Crystal; Symmetry; System; Theory; Remark; Result
HgW18S35; P3m1; -; vdW-DF3-opt2; -; cell volume per atom 17.9 Å³/atom
Ga4Al2O9; C2/m, #12; -; HSE06; -; cell volume per atom 10.1 Å³/atom
Mn2TaN3; Cmc2_1, #36; -; r2SCAN; -; net spin moment 0.00 μ_B/atom
Ni6Pt5; P1, #1; -; r2SCAN; -; bulk elastic modulus 216 GPa
RbNb4O10; P2_1/c, #14; -; r2SCAN; the magnetic order is undecided; net spin moment 0.06 μ_B/atom
NbOsSi2; Pbam, #55; -; r2SCAN; -; net spin moment 0.00 μ_B/atom
Th3Pt3Sb4; I-43d, #220; vacant Sb site; the study of a defect in HSE06 (on r2SCAN's structures); -; "EC − ED (HSE06) 0.66 eV; defect acceptor charge transition level (CTL) relative to EV from the HSE06 hybrid functional 0.86 eV; HSE06 trap depth of the deepest defect level, relative to the nearest band edge 0.66 eV"
indium oxychloride; Pmmn, #59; -; rev-vdW-DF2; -; net spin moment 0.00 μ_B/atom